First-principles data

DFT (PBEsol) run on (101) surface of α-cristobalite SiO₂ with 4.9 Q³ silanols/nm², band of the Si-O stretch of OH bonded to In and Si (one mode per cell) at the reacting site after the step O-SiMe3* + InMe3 → O-InMe2* + SiMe4 (earlier: SiMe3(NMe2) binds at O-H and loses NMe2 as HNMe2), 1.6 nm² surface cell (remark: such values missed their lab check in r2SCAN+rVV10; another conformer than in r2SCAN+rVV10; the product may have lower forms) finished: harmonic wavenumber = 843 cm^-1
rev-vdW-DF2 run on β-Si₃N₄(0001) (NH₂: 6.0 nm⁻², NH: 6.0 nm⁻²), band of the rock of CH3 bonded to C (mixed with the rock of CH3 bonded to N; one mode per cell) at the reacting site after the step N-Hf(NH2)(NEtMe)2* + NH3 → N-Hf(NH2)2(NEtMe)* + HNEtMe (earlier: Hf(NEtMe)4 binds at N-H and loses NEtMe as HNEtMe, then NH3 replaces the grafted group's NEtMe with NH2, releasing HNEtMe), 1.5 nm² surface cell (remark: such values missed their lab check in r2SCAN+rVV10; the product may have lower forms) finished: harmonic wavenumber = 1057 cm^-1
DFT (PBEsol) run on bare buckled-dimer Si(100)-p(2×2) surface, band of the rock of CH3 bonded to N (mixed with the bend of CH bonded to two C and Hf; antisymmetric N-C stretch of CH3 bonded to N; the 2nd highest in wavenumber of 3 such; 8 modes per cell) at the reacting site after the step HfCp(NMe2)3 → Hf(C5H5)(NMe2)2* + NMe2*, 1.2 nm² surface cell (remark: the product may have lower forms) finished: intensity-weighted ⟨ν̃_harm⟩ = 1101 cm^-1
DFT (PBEsol) run on hydroxylated m-HfO₂(-111) surface (OH coverage: 2.3 nm⁻² terminal, 2.3 nm⁻² bridging), band of the skeletal bend at CH bonded to two C and Hf (the lower in wavenumber of 2 such; 4 modes per cell) at the reacting site after the step O-H* + HfCp2Cl2 → O-Hf(C5H5)2Cl* + HCl, 1.3 nm² surface cell (remark: such values missed their lab check in r2SCAN+rVV10; the product may have lower forms) finished: intensity-weighted ⟨ν̃_harm⟩ = 606 cm^-1
DFT (PBEsol) run on hydroxylated alpha-Al₂O₃ (0001) carrying 15.3 × 10¹⁴ bridging OH/cm², band of the C-O stretch of CO bonded to Ru (the lower in wavenumber of 2 such; one mode per cell) at the reacting site after the step Ru(dmbd)(CO)3 → Ru(dmbd)(CO)2* + CO (dmbd = 2,3-dimethylbutadiene), 1.4 nm² surface cell (remark: such values missed their lab check in r2SCAN+rVV10; the product may have lower forms) finished: harmonic wavenumber = 1940 cm^-1
r2SCAN+rVV10 run on bare Ru(0001), band of the symmetric Ru-O stretch of O bonded to C and three Ru (mixed with the motion of the slab's own bonds; skeletal bend at Ru bonded to O and 9 Ru; one mode per cell) at the reacting site before the step OMe* → O* + CH3* (earlier: OMe is adsorbed alone), 1.0 nm² cell (remark: such values missed their lab check in r2SCAN+rVV10) finished: harmonic wavenumber = 341 cm^-1, harmonic wavenumber with deuterium substituted for hydrogen = 326 cm^-1
r2SCAN+rVV10 run on a-InGaZnO₄ terminated by OH at an areal density of 6.9 nm⁻², band of the bend of OH bonded to Ga and In (mixed with the bend of OH bonded to two Zn; the lower in wavenumber of 2 such; one mode per cell) at the reacting site before the step O-H* + HfCl4 → O-HfCl3* + HCl, 1.2 nm² surface cell (remark: such values missed their lab check in r2SCAN+rVV10; one small patch, and a learned potential made the glass) finished: harmonic wavenumber = 800 cm^-1, harmonic wavenumber with deuterium substituted for hydrogen = 589 cm^-1
r2SCAN+rVV10 run on Ir(111) with a (2×2) O adlayer at quarter-monolayer coverage in fcc hollows, band of the bend of CH bonded to two C and Ru (the 5th highest in wavenumber of 6 such; 2 modes per cell) at the reacting site after the step RuCp2 → Ru(C5H5)* + C5H5*, 1.0 nm² surface cell (remark: such values missed their lab check in r2SCAN+rVV10; the product may have lower forms) finished: intensity-weighted ⟨ν̃_harm⟩ = 907 cm^-1, harmonic wavenumber with deuterium substituted for hydrogen = 724 cm^-1